Computed values

crystal, system, method, remark, result
amorphous HfO₂ with 6.7 OH/nm², "reaction OctPO3H2 → C8H18O3P* + H* (by O-H scission; OctPO3H2 = octylphosphonic acid), 2.39 nm² supercell, gas pressure 10 Pa", transition-state theory on HSE06-D3(BJ)//r²SCAN+rVV10, r2SCAN+rVV10 missed its lab check on sticking probabilities; a lower path may exist; one patch of a glass that a learned potential made; with estimated vibrations, log10 of the rate constant of the reaction from the adsorbed state in s⁻¹ (250 °C) 12.9
amorphous SiO₂ with 4.1 × 10¹⁴ F atoms/cm², "reaction Ru(PhEt)(Et-chd) → Ru(PhEt)* + Et-chd (Ru(PhEt)(Et-chd) = (1-ethyl-1,4-cyclohexadiene)(ethylbenzene)ruthenium), surface cell area 1.45 nm²", r²SCAN+rVV10, this method missed its lab check on barriers; a higher saddle may lie on the way; a lower path may exist; a structure isn't fully relaxed; an unconfirmed saddle; crowded by its periodic images; one patch of a glass that a learned potential made; the slab has a lower form, activation barrier (from the adsorbed state) 2.02 eV